r2SCAN+U+rVV10 gives CrVF8 (P-1, No. 2) a maximum on-site magnetic moment of 2.38 Bohr magnetons, a magnetic polarization J of 0.00 T and a ferromagnetic stabilization energy relative to the lowest competing magnetic order of -6 meV per magnetic atom.